Computed values

At the DFT (r2SCAN) level, a (001)-cut slab of Fe₄Al₃ (film thickness ~10 Å, {100}-oriented with respect to the parent cubic axes, Ga in place of the outermost Al) shows a magnetic moment per atom of 1.34 μ_B/atom.
At the rVV10 level, an isolated sheet of TaPdNiTe₃ (P2₁/m) (2-layer-thick film) shows an electronic density of states near the Fermi level (within about 0.2 eV) of 0.417 states/eV per atom.
When undoped LiNbO3 (R3c) is measured, the optical gap is 3.78 eV (single crystal, indirect, non-reduced crystal, optical absorption). At the hybrid DFT (HSE06) level, a Gd atom occupying a Nb lattice site in ilmenite-type lithium metaniobate (substituted fraction x = 1/8) shows a computed largest Eg near the Fermi energy of 5.195 eV, a computed ε(lowest unoccupied) − ε(highest occupied) of 5.195 eV, a total magnetization of the cell of 7 μB and a largest local spin magnetic moment μ_spin of 6.814 μB.
At the DFT (r2SCAN) level, Ti₃W₄ (Fmm2) shows an electronic density of states near the Fermi level (within about 0.2 eV) of 1.118 states/eV per atom.
At the DFT-PBEsol level, the (11-20) surface of NaFeO6I (P312) (5.0 Å film) shows a magnetic moment per atom of 0.44 μ_B/atom.
According to MACE-MPA-0 (machine-learned potential), Pb₂Zr₃O₈ (C2/m) has a θD from the mean sound velocity of 274.3 K.
According to DFT-PBEsol, a (1 1 0)-oriented surface of SrCa₂Au (P4mm) (5.3 Å thick layer) has a surface energy γ of 0.53 J m-2.
According to r2SCAN+D3(BJ), Sr4Te3Se5 (P1) (remark: doubtful: it includes the strain energy of another functional's geometry) has a SrSe₂–SrTe₂ mixing energy (C2/c endmembers as reference) of 17.95 meV atom⁻¹.
Experimentally, KBr (Fm-3m) has a band gap of 7.5 eV (rock-salt, approximate). At the SCAN level, rock-salt KBr (Fm-3m) shows a computed lowest direct bandgap of 5.058 eV.
According to hybrid DFT (HSE06), neutral antisite In on the Se sublattice (site 2 of 3) in a sheet of In₈Te₂Se₃S₃ (32-site supercell) (remark: doubtful: the run may have ended in a false, metastable or unconverged electronic or spin state) has a work function φ of 4.36 eV.
At the DFT (LDA) level, a Na atom occupying a Mg lattice site (site 1 of 3) in wadsleyite (dimagnesium silicate) (substituted fraction x = 1/8) (remark: doubtful: it includes the strain energy of another functional's geometry) shows a ΔE_sub of 4.74 eV.
At the hybrid DFT (HSE06) level, a Si atom occupying a Sn lattice site in Au₃In₃Sn (R-3) (substituted fraction x = 1/4) shows an electronic density of states near the Fermi level (within about 0.4 eV) of 0.334 states/eV per atom.